Calculated properties

crystal	space group	functional	computed band gap [eV]
KCa(NH2)3	P21/c	HSE06	3.6